Calculated properties

When a vanadium-on-In substitution in bixbyite indium sesquioxide (charge +1, spin 1/2, on the In site with 6 O at a mean 2.19 Å, about C2 symmetry, nucleus: In with 6 O at 2.13 to 2.26 Å, 3.35 Å from the atom with the most spin, mean of 2 alike) is calculated with PBEsol on HSE06 geometries (remark: the isotropic part lacks core polarization), the isotropic part of the ¹¹⁵In hyperfine interaction is 260 MHz and the anisotropic ¹¹⁵In hyperfine interaction constant b (A∥ = a + 2b) is 2.98 MHz.